First-principles data

Within r2SCAN meta-GGA, the Sn-vacancy pair (Sn_Zr–v_Zr) in m-ZrO₂ (in the lowest form on its migration path) (remark: a rival form or path lies close; an unsure charge correction; not checked against measurements) is found to have a relaxation volume in charge state -4 with the Fermi level at the valence band maximum of 9.7 Å^3 and a trace of the relaxation volume tensor for q = -4, E_F at the CBM of 9.3 Å^3.

gaseous Ga(OSiH3) (name: (siloxo)gallium) was studied in ωB97M-V//ωB97X-D3(BJ), where its cation energy change on optimisation from the neutral molecule's geometry equals -0.47 eV.

Within ωB97X-D3(BJ), gaseous SiCl3(NEtMe)⁻ (doublet, anion of: trichloro(ethylmethylamino)silane) is found to have a Hirshfeld partial charge on silicon of 0.21 e, a lowest Cl Hirshfeld atomic charge of -0.35 e, a most positive Hirshfeld charge on a single Cl atom of -0.23 e, a Hirshfeld fragment charge q(NEtMe) of -0.29 e, a Hirshfeld atomic spin population of silicon of 0.53 and a minimum Hirshfeld atomic spin population ρ_s(Cl) of 0.05.

the gas-phase ion-pair formation e⁻ + AlMe2(OEt) → AlMe2⁺ + OEt⁻ + e⁻ was studied in CCSD(T)//ωB97X-D3(BJ) (remark: not checked against measurements), where its 0 K thermochemical threshold energy equals 9.60 eV.

interstitial O in amorphous In-Zn oxide (In:Zn = 1:1) (charge 0, as a peroxide ion, with O bonded to In at 2.19 Å, In at 2.23 Å, In at 2.30 Å, and O bonded to Zn at 1.99 Å, In at 2.27 Å) was studied in r2SCAN meta-GGA (remark: a learned potential made the glass), where its internuclear separation of the bonded O–O pair equals 1.478 Å, its highest harmonic LVM wavenumber of the defect in a rigid host equals 877 cm^-1 and its ⟨q_Bader⟩ of those O atoms equals -0.71 e.

the clean NiAl(110) surface after uptake of 26.0 F atoms/nm² (0.92 nm² cell) was studied in r²SCAN+rVV10 (remark: a rebuilt layer, which a real surface needn't reach; from a provisional projection), where its mean ICOHP for F-Al pairs where the added F binds to 2 Al equals -5.23 eV and its ⟨ICOBI⟩(F–Al), added F, CN_Al = 2 equals 0.38.

Within ωB97M-V//ωB97X-D3(BJ), gaseous In(SH)3 (name: tris(sulfanyl)indium) (remark: not checked against measurements) is found to have a vertical IP of 9.84 eV, an adiabatic IP of 9.23 eV, a VEA of 0.21 eV, an adiabatic electron affinity of 1.50 eV and an anion vertical detachment energy of 2.56 eV.

The etch reaction InF3(s) + 3 HBr(g) → InBr3(g) + 3 HF(g) of bulk InF3 (space group R-3c) was studied in HSE06-D3(BJ)//r²SCAN+rVV10 (remark: only r2SCAN+rVV10 has a lab check's verdict), where its overall ΔE per removed atom equals 0.52 eV.

The reaction O-H* + MoCp2H2 → O-MoH2(C5H5)* + CpH (MoCp2H2 = bis(cyclopentadienyl)dihydridomolybdenum) at a full inhibitor layer of acetic acid (bound by AcOH + OH* → C2H3O2* + H2O; 5.4 per nm²) on amorphous Al2O3 with 7.2 OH per nm² (1.11 nm² cell, gas at 10 Pa) was studied in transition-state theory on optB88-vdW//r²SCAN+rVV10 (remark: not checked against measurements; one patch of a glass that a learned potential made; the reference layer relaxed to a lower form; the slab has a lower form; with estimated vibrations), where its log10(k/s⁻¹) from the adsorbed state at 250 °C equals -25.3.

Within HSE06 on r²SCAN geometries, an In atom (bonded to 5 O; to 6 O without the defect; 2.22 Å from the defect) at an O vacancy (charge +2; the missing O was bonded to 4 In; nearest metals In at 2.1 Å, In at 2.2 Å, In at 2.4 Å, In at 2.8 Å and In at 3.6 Å) in In-Zn-O in the amorphous phase (In:Zn at. ratio 5:1) (remark: such values missed their lab check, which had only other elements; a learned potential made the glass; the sign means little, as η is near 1) is found to have a ¹¹⁵In quadrupolar coupling constant C_Q of -258 MHz.

Within HSE06 hybrid DFT, a vacancy of Ga in beta-Ga2O3 (space group C2/m) (charge +2, spin 3/2, on the Ga site with 4 O at a mean 1.84 Å, about C1 symmetry, nucleus: Ga with 6 O at 1.85 to 2.22 Å, part of the defect, 3.5 Å from the atom with the most spin) (remark: a lower, rearranged state exists; the state is in doubt; the ground state is unsure) is found to have a C_Q(⁶⁹Ga) of 33.9 MHz, an EFG asymmetry (V_xx − V_yy)/V_zz of 0.70, a spin density integrated over the atom's Voronoi cell of -0.013 electrons, a s-orbital spin population in the atom's PAW sphere of -0.007 electrons, an integrated p spin density inside the atomic PAW sphere of -0.011 electrons and a d-orbital spin population in the atom's PAW sphere of 0.001 electrons.

SiI₂ on Si-terminated C54-TiSi₂(111) was studied in optB88-vdW//rev-vdW-DF2 (remark: the same calculation in rev-vdW-DF2 missed its lab check on binding energies; some starts fell apart, so it may be short-lived), where its adsorption Gibbs free energy ΔG_ads(T, p) at T = 200 °C and p = 10 Pa, harmonic approximation equals -0.81 eV, its adsorption Gibbs free energy ΔG_ads(T, p) at T = 300 °C and p = 10 Pa, harmonic approximation equals -0.54 eV and its adsorption Gibbs free energy ΔG_ads(T, p) at T = 400 °C and p = 10 Pa, harmonic approximation equals -0.27 eV.

Within rev-vdW-DF2, solid Y(C12H19N2)(C5H5)2 (C12H19N2 has SMILES CC(C)[N-]C(NC(C)C)=C1C=CC=C1) (molecular crystal, space group P21/c, 4 formula units per primitive cell) is found to have a mean bond length ⟨d(Y–N)⟩ of 2.510 Å, a mean bond length ⟨d(Y–C)⟩ of 2.744 Å, a nearest C–H distance between neighboring molecules of 2.58 Å, a minimum intermolecular H–H distance of 2.23 Å and a minimum intermolecular C–C distance of 3.58 Å.

The reaction [C5H4N]* + RuCp2 → C5H5* + [C5H4N]Ru(C5H5)* (RuCp2 = bis(cyclopentadienyl)ruthenium) at a full inhibitor layer of pyridine (bound by pyridine → C5H4N* + ½ H2; 4.5 per nm²), less one molecule per cell, on clean TiN(100) (1.78 nm² cell, gas at 10 Pa) was studied in transition-state theory on optB88-vdW//r²SCAN+rVV10 (remark: not checked against measurements; a structure isn't fully relaxed; from a constrained structure, not a true saddle; with estimated vibrations), where its log10(k/s⁻¹) from the adsorbed state at 250 °C equals -49.8.

the reaction Nb(N(CH3)2)5(g) + 15/2 SiH2I2(g) → NbSi2(s) + 2 SiI4(g) + 7/2 SiI2(g) + 5 HCN(g) + 10 H2(g) + 5 CH4(g) was studied in RPBE//rev-vdW-DF2 (remark: this method missed its lab check, putting depositions too far uphill), where its reaction energy (electronic) equals 7.00 eV, its reaction free energy at 200 °C with each gas at 1 bar equals -5.51 eV, its reaction free energy at 300 °C with each gas at 1 bar equals -7.77 eV and its reaction free energy at 400 °C with each gas at 1 bar equals -10.04 eV.

Within r2SCAN meta-GGA, an Al interstitial (Alᵢ) in B₄C (space group Cm, monoclinic) is found to have a nearest-neighbour Al–C distance, charge state +3 of 1.88 Å, a nearest-neighbour Al–C distance, charge state +2 of 1.89 Å, a nearest-neighbour Al–B distance, charge state +1 of 1.91 Å, a nearest-neighbour Al–C distance, charge state -1 of 1.92 Å and a nearest-neighbour Al–C distance, charge state -2 of 1.94 Å.